## MgZnCl4, nanosheet
PET-OMat-S (machine-learned potential) results
mean 2D Young's modulus: 33.16 N/m

## Mo2SSe3, sheet
r2SCAN results
mean 2D Young's modulus: 115.3 N/m